DFT results

Q: What does r2SCAN meta-GGA give for TaFe2AlC2 in P63/mmc?
A: The density is 8.63 g/cm³, the energy above competing phases is 251 meV/atom, the cohesive energy is 6.11 eV/atom and the states at Fermi level is 0.46 per eV per atom.